First-principles data

* monoclinic gallium oxide, vacancy–Li complex (V_O–Li_Ga), charge -2, on the O site with 3 Ga at 1.84 to 1.94 Å and the Ga site with 6 O at 1.94 to 2.07 Å, atom: Li with 5 O at 1.95 to 2.22 Å, part of the defect: HSE06 ΔSCF on r2SCAN geometries (remark: such values missed their lab check, which had only other elements) Li 1s core-level shift with respect to Li_Ga in the -2 charge state 0.32 eV
* zinc oxide, Li–Li complex (Liᵢ–Li_Zn), charge 0, atom: Li with 3 O at 1.81 to 1.96 Å, 1 Li at 2.07 Å and 4 Zn at 2.58 to 2.67 Å, part of the defect: PBEsol ΔSCF on r2SCAN geometries (remark: such values missed their lab check, which had only other elements) Li 1s core-level shift with respect to Li_Zn in the -1 charge state 1.50 eV
* wurtzite beryllium oxide, vacancy–Li complex (V_O–Li_Be), charge -1, atom: Li with 3 O at 1.83 to 1.85 Å, part of the defect: PBEsol ΔSCF on r2SCAN geometries (remark: such values missed their lab check, which had only other elements) Li 1s core-level shift with respect to Li_Be in the -1 charge state -0.03 eV
* alpha-quartz silica (P3₂21), Li–Al complex (Liᵢ–Al_Si), charge 0, atom: Li with 4 O at 1.91 to 2.00 Å, 1 Al at 2.60 Å and 1 Si at 2.61 Å, part of the defect: PBEsol ΔSCF on r2SCAN geometries (remark: such values missed their lab check, which had only other elements) Li 1s core-level shift with respect to the lithium interstitial in the +1 charge state -1.46 eV